Formula, Symmetry, System, Theory, Lattice constant a [angstrom], Unit-cell parameter c [angstrom], Calculated density [g cm⁻³], Mean nearest-neighbour (NN) spacing [angstrom], Average of the 6 shortest interatomic distances from the Lu site [angstrom]
tetragonal Na₂Lu₂SbCl₅, I4/mmm, pressurized to 1 GPa, r2SCAN+D3(BJ), 5.669, 16.72, 4.296, 2.683, 2.743